Calculated properties

- hafnium tantalum cobalt silicide Hf2TaCoSi4 [Pmm2]: MACE-MPA-0 (machine-learned potential) (remark: without LO-TO splitting) ω_max(Γ) 390 1/cm
- SrYZn2Ga2 [P-3m1]: LDA (remark: doubtful: it includes the strain energy of another functional's geometry) E_f -0.52 eV/atom